{"formula": "atomic oxygen adsorbed on the clean (111) facet of Pt", "case": "θ = 0.94 nm⁻²", "xc": "r2SCAN+rVV10", "remark": "the program warned about an electronic state", "shortest interfacial O-Pt bond, adsorbate O to substrate Pt [angstrom]": 2.02}